DFT results

Formula, Space group, Functional, E_form [eV/atom]
Ba6Pd2I3Br, C2/m, r²SCAN+rVV10, -1.32
Ni9ZnAs2, I4/mmm, r²SCAN, -0.11
Sc6InSi2, Immm, r²SCAN, -0.61
Sr5Sb2OS, P4/mmm, r²SCAN+rVV10, -1.92
SrAg(SeO3)2, C2/c, r²SCAN, -1.30
CoRh5, P4/mmm, r²SCAN, 0.02
NbNiAuZn, P4mm, r²SCAN, -0.20
NpI5, P-1, r²SCAN+rVV10, -0.80
RaNb2O6, P21/c, r²SCAN, -3.08
Hf4Zr2In3C3, C2/c, r²SCAN, -0.82
K2Li2ZrSe4, C2/m, r²SCAN, -1.54
SrCaSe2, P63/mmc, r²SCAN+rVV10, -2.30